DFT results

ScPd6PbGe (P-6) by HSE06 → density of states within about 0.4 eV of the Fermi level 0.225 states/eV per atom, shear modulus (Hill average) 39.28 GPa, Young's modulus (Hill average) 107.2 GPa, highest zone-centre vibration of the computed cell 245.6 cm⁻¹, energy of mixing from ScPd6Ge2 and ScPd6Pb2 in the P-62m structure 12.81 meV/atom, Poisson's ratio (Hill average) 0.365
PtAu3(11-20) surface (R-3m), 4.3 Å thick film by PBEsol → surface energy 1.60 J/m²
Zr2TaSi2(100) surface (P4/mbm), 17.1 Å thick film by PET-OMAD-S (machine-learned potential) → surface energy 2.53 J/m²
ZnAl2Se3Te (P1), copper atom occupying a zinc lattice site (Cu_Zn), on 1 of 5 sublattice sites by PBEsol → substitution energy 1.47 eV
Cu2ZnBr4 (P-42m) by r2SCAN → bulk modulus 28 GPa
Pd4Cu3Sn2 (C2/m) by SevenNet-l3i5 (machine-learned potential) → shear modulus (Hill average) 28.41 GPa, Young's modulus (Hill average) 79.45 GPa, Poisson's ratio (Hill average) 0.399, longitudinal speed of sound in a polycrystal 4.059 km/s, transverse speed of sound in a polycrystal 1.667 km/s, elastic Debye temperature 225.7 K
Hf4CN3 (P-3m1), (10-10) surface, 10.9 Å film by PBEsol → surface energy 2.60 J/m²
HgPb4Se4Te (I4mm) by rMS-RPBEl → calculated band gap 0.00 eV
Ag2ZnSiTe4 (I-42m), gallium atom occupying a silicon lattice site (Ga_Si), on 1 of 5 sublattice sites by PET-OMAD-S (machine-learned potential) → substitution energy -0.80 eV
Sc4P3N (Pm-3m) by r2SCAN → volume 17.2 Å³ per atom
Ag2SnTe3 (Cmc21), (110) surface, 6.7 Å film by r2SCAN → electron affinity 4.38 eV
CsTaAs2O8 (C2/m) by r2SCAN+rVV10 (remark: doubtful) → hole mass (harmonic mean over directions) 2.269 m_e
TaNb6C3N4 (Cm), neutral vacant niobium site (Vac_Nb) (site 4 of 6), supercell of 42 atoms by r2SCAN → density of states within about 0.4 eV of the Fermi level 0.377 states/eV per atom
Hf5FeSb2 (C2/c), Zn substituting for Fe, 1 in 4 by r2SCAN → substitution energy -0.23 eV
Co2Al3 (R-3m), (10-11) surface, 9.4 Å film by HSE06 (remark: doubtful: it includes the strain energy of another functional's geometry) → surface energy 1.38 J/m²
Mo3IrPt2 (P2/m), (001) surface, 13.3 Å film by PBEsol+DMFT → calculated band gap 0.00 eV
ordered LaTa0.5Nb0.5O4 (P2) by r2SCAN → lattice constant a 5.311 Å, lattice constant b 5.711 Å, lattice constant c 5.487 Å, β of the conventional cell 96.30 °
ScAgTe2 (R3m) by PBEsol → formation energy -0.77 eV per atom
PtSTe (Pm) by r2SCAN+D3(BJ) → lattice constant a 6.550 Å, lattice constant b 3.783 Å, lattice constant c 10.63 Å
ordered Sn0.1Si0.9 (I-4), neutral antisite silicon on the tin sublattice (Si_Sn), 40-atom supercell, Sn-rich conditions by LDA (remark: doubtful: it includes the strain energy of another functional's geometry) → formation energy -0.13 eV
In4GaAl2As7 (Cm), neutral vacant arsenic site (Vac_As) (site 1 of 7), supercell of 42 atoms by PBEsol → calculated widest gap near the Fermi level 0.341 eV, calculated gap between filled and empty levels 0.000 eV
potassium cyanide(010) surface (Cc), 6.5 Å thick film by HSE12 → calculated band gap 6.74 eV
Sc3Ir2In3 (P-62m), neutral antisite scandium on the iridium sublattice (Sc_Ir), supercell of 24 atoms by SCAN → density of states within about 0.4 eV of the Fermi level 0.570 states/eV per atom
scheelite-type zirconium orthosilicate, vanadium atom occupying a silicon lattice site, on 1 of 4 sublattice sites by PBEsol → substitution energy 1.63 eV
V3Zn3Al (P63/m) by PET-OMAD-S (machine-learned potential) → formation energy -0.06 eV per atom
Hf4TiC2N3 (Immm), chlorine atom occupying a carbon lattice site (Cl_C), on 1 of 6 sublattice sites by r2SCAN+SOC (remark: doubtful: it includes the strain energy of another functional's geometry) → substitution energy 2.86 eV
Co3PdNi2(11-20) surface (P-6m2), 3.8 Å thick film by vdW-DF2 → calculated band gap 0.00 eV
TeO3 (C2/m), sheet, 2 layers by HSE06+D3 → electron affinity 6.13 eV
ScTi3As2 (I4mm), neutral antisite arsenic on the titanium sublattice (As_Ti) (5-fold site), supercell of 30 atoms by PBEsol → density of states within about 0.4 eV of the Fermi level 0.833 states/eV per atom
Pt2PdNi3 (P3m1) by r2SCAN → net magnetic moment 0.57 μB per atom
Ba2Zn2PBiO (P1) by PBEsol (remark: doubtful: it relaxed to a cell whose proportions differ from the given one's by over 8%) → calculated band gap 0.10 eV
rock salt hafnium mononitride, cobalt atom occupying a hafnium lattice site (Co_Hf), on 1 of 16 sublattice sites by r2SCAN-L (remark: doubtful: it includes the strain energy of another functional's geometry) → substitution energy 4.29 eV